Simulation summary

Task: estimate the PBE+D3(BJ) result for AlB2As3 in No. 187.
Answer: density 4.308 g/cm³, mean distance to the nearest neighbour 2.095 Å, lattice constant a 3.387 Å and mean distance from the As site to its 3 nearest neighbours 2.157 Å

Q: What does r²SCAN give for K3Li3Bi2 in P-6m2?
A: The density is 3.362 g/cm³, the mean distance to the nearest neighbour is 3.229 Å, the lattice constant a is 5.614 Å, the lattice constant c is 10.06 Å and the mean distance from the Li site to its first shell of neighbours is 3.556 Å.

Q: What does GGA-PBEsol give for La2Co2I in No. 187?
A: The density is 7.186 g/cm³, the mean distance to the nearest neighbour is 2.786 Å, the lattice constant a is 3.971 Å, the lattice constant c is 8.841 Å and the mean distance from the Co site to its 3 nearest neighbours is 2.293 Å.

Q: What does r²SCAN give for ReB in No. 63?
A: The density is 16.18 g/cm³, the mean distance to the nearest neighbour is 2.031 Å, the lattice constant a is 2.986 Å, the lattice constant b is 9.113 Å, the lattice constant c is 2.972 Å and the mean distance from the Re site to its 7 nearest neighbours is 2.338 Å.